At the PET-OMat-S (machine-learned potential) level, the (100) AlGa4P2As3 surface (I-4m2) (d_slab = 7.9 Å) shows a surface energy of 0.64 J m-2. At the PET-MAD-S 1.6 (machine-learned potential) level, the (010) ZrSiC2 surface (Pmc21) (d_slab = 6.2 Å) shows a surface energy of 2.01 J m-2.